1. Rb₂NaAlH₆ [Fm-3m, no. 225], neutral native H interstitial, 40-site supercell, all Δμ = 0 relative to the elemental phases: GGA-PBEsol defect formation energy 1.81 eV
2. (11-20)-oriented Ni₂SnSb surface [P-6m2, no. 187], film 7.8 angstroms in thickness: r2SCAN+rVV10 surface energy 1.53 J/m²
3. K₄IBrCl₂F₄ [Amm2, no. 38]: HSE density 2.794 g/cm³, mean distance to the nearest neighbour 2.442 Å, lattice constant a 5.413 Å, lattice constant b 5.419 Å, lattice constant c 20.67 Å, mean distance from Br to its 2 nearest neighbours 2.237 Å
4. Mo4SSe5Te2 [P1], neutral Se vacancy (site 5 of 5), 24-atom cell, from the pure elements: HSE (remark: doubtful: it includes the strain energy of another functional's geometry) defect formation energy 3.24 eV